Calculated properties

Compound  Symmetry  Theory  Mean electron mass [electron masses]
ZnFeP₂O₇  No. 2  r2SCAN+U  0.81
Ba6Si2HBr3  C2/m  r2SCAN+rVV10  0.50
Ca(HF)(AsF₆)₂  No. 14  r²SCAN  1.10
thoreaulite (SnTa₂O₆)  -  r²SCAN  2.30